When Cd3In2SnO8 (Cm) is calculated with LDA, the mean distance from the Sn site to its 6 nearest neighbours is 2.120 Å.
We ran PBE+D3(BJ) on SnPtS₄ (P2/m, #10) and found that its mean distance from the Sn site to its 6 nearest neighbours is 2.571 Å.